Pd diffusion along the Σ5 (310)[001] symmetric tilt grain boundary in fcc Au was studied in DFT-r2SCAN (remark: this method missed its lab check; may depend on the cell's width), where its change in diffusion activation energy from bulk to boundary (direction of lowest activation energy) equals -0.44 eV and its activation enthalpy of s·δ·Dgb relative to volume diffusion, lowest-energy direction equals -0.39 eV.